First-principles data

[r²SCAN] TaMo3(210) surface (Pm-3n): work function = 4.2 eV